Crystal; Symmetry; Case; Theory; Wire-grid extinction ratio at 248 nm [dB]; Wire-grid transmittance at 248 nm [%]
Ti4CN3; R-3m; -; Meep, on r2SCAN; 42.8; 42
K2NiF4-type Sr₂CrO₄; -; -; Meep, on r2SCAN; 9.7; 59
InSb4Te7; P-3m1; -; Meep, on r2SCAN+rVV10; 11.2; 38
cubic CsPbF3; Pm-3m; -; Meep, on r2SCAN+rVV10 with the gap of HSE06; 4.6; 80
tetragonal spinel CuCr₂O₄; -; gap: own, wavelength: 248, period: 100, width: 30, height: 150; Meep, on r2SCAN+U; 13.3; 63
cubic La₃Ir₃O₁₁; Pn3̄; -; Meep, on r2SCAN; 13.8; 61
triclinic FeTiO₃; P1̄; -; Meep, on r2SCAN+U with the gap of HSE06; 18.1; 56
tetragonal Ca₄Hg₃Bi; I4/mmm; -; Meep, on r2SCAN; 16.2; 40
cubic CuCo₄Se₈; F4̄3m; -; Meep, on r2SCAN; 16.8; 42
Li5Cu2Ni3O10; P-1; gap: HSE06, wavelength: 248, period: 100, width: 30, height: 150; Meep, on r2SCAN with the gap of HSE06; 32.4; 44
tetragonal Gd₂O₂Te; I4/mmm; gap: own, wavelength: 248, period: 100, width: 30, height: 150; Meep, on r2SCAN; 47.3; 41
CsCl-type TiAl; -; -; Meep, on r2SCAN; 18.6; 46
triclinic GaRh₂V₃O₁₂; P1̄; -; Meep, on r2SCAN+U with the gap of HSE06; 14.9; 60
1T-TiTe2; P-3m1; -; Meep, on r2SCAN; 19.4; 42
cubic ScFeCo₂; Fm3̄m; -; Meep, on r2SCAN; 32.4; 50
monoclinic Cu₅(SeO₃)₄Cl₂; P2₁/c; -; Meep, on r2SCAN+U with the gap of HSE06; 6.8; 70
Rb12Na; Im-3; -; Meep, on r2SCAN; -0.3; 78
orthorhombic Co₃Al₂B₂; Cmmm; gap: HSE06, wavelength: 248, period: 100, width: 30, height: 200; Meep, on r2SCAN; 58.5; 30
double perovskite Mn₂CrSbO₆; -; -; Meep, on r2SCAN with the gap of HSE06; 8.0; 75
orthorhombic Pu₂Ir₂Zn; Immm; -; Meep, on r2SCAN; 29.1; 49
schafarzikite-type CoSb₂O₄; -; -; Meep, on r2SCAN with the gap of HSE06; 7.6; 76
rhombohedral Mg₂Zn₁₇; R3̄m; -; Meep, on r2SCAN; 16.2; 55
cubic Co₅Al₈; I4̄3m; -; Meep, on r2SCAN; 35.3; 48
monoclinic Ca₂FeIrO₆; P2₁/c; -; Meep, on r2SCAN with the gap of HSE06; 18.5; 47
ZnRh₂O₄ spinel; -; -; Meep, on r2SCAN with the gap of HSE06; 21.7; 50
ludwigite-type Cu₂FeO₂(BO₃); -; -; Meep, on r2SCAN+U with the gap of HSE06; 16.6; 57
trigonal Mg₂VO₃; P3̄m1; -; Meep, on r2SCAN+U with the gap of HSE06; 7.5; 74
rhombohedral Cu₃MgFe₂O₈; R3̄m; -; Meep, on r2SCAN+U; 12.8; 46
triclinic Na₂Cu₅Si₄O₁₄; P1̄; -; Meep, on r2SCAN+U with the gap of HSE06; 4.5; 77
orthorhombic La₄Ni₂InB₆; Cmmm; -; Meep, on r2SCAN; 23.9; 45
delafossite AgFeO₂; R3̄m; -; Meep, on r2SCAN+U with the gap of HSE06; 45.8; 38
orthorhombic Li₂Ca₆Zn; Fmmm; -; Meep, on r2SCAN; 8.4; 33